Computed values

Within DFT-LDA, 2H-MoTe2 (space group P63/mmc) is found to have a lowest optical-branch frequency at the BZ center (negative for an imaginary mode) of 29.15 1/cm.
Li$_{4}$Fe$_{4}$PAs$_{3}$ (space group Amm2) was studied in MACE-MPA-0 (machine-learned potential), where its lowest optical-branch frequency at the BZ center (negative for an imaginary mode) equals 81.43 1/cm.
Within GGA-PBEsol, famatinite Ga$_{3}$AlAs$_{4}$ (+3% uniaxial strain along [100], other dimensions held) is found to have a lowest optical-branch frequency at the BZ center (negative for an imaginary mode) of 77.41 1/cm.
Cd2HgS3 (space group I-4m2) (-2% biaxial strain in the (001) plane) was studied in GGA-PBEsol, where its lowest optical-branch frequency at the BZ center (negative for an imaginary mode) equals 28.28 1/cm.
Within GGA-PBE, GaAlN$_{2}$O$_{8}$ (space group C2) is found to have a lowest optical-branch frequency at the BZ center (negative for an imaginary mode) of 109.2 1/cm and an average ε$_{∞}$ of 2.991.
Within GGA-PBEsol, Si$_{3}$Sb$_{4}$ (space group P31c) is found to have a lowest optical-branch frequency at the BZ center (negative for an imaginary mode) of 26.62 1/cm.
NaNdS$_{2}$ (space group R$\bar{3}$m) (+1% biaxial strain in the (0001) plane, other dimensions held) was studied in PET-OMat-S+D3(BJ) (machine-learned potential), where its lowest optical-branch frequency at the BZ center (negative for an imaginary mode) equals 116.6 1/cm.
Within GGA-PBEsol, wurtzite MgO (space group P63mc) (+2.4% uniaxial strain along [0001], other dimensions held) is found to have a lowest optical-branch frequency at the BZ center (negative for an imaginary mode) of 182.2 1/cm.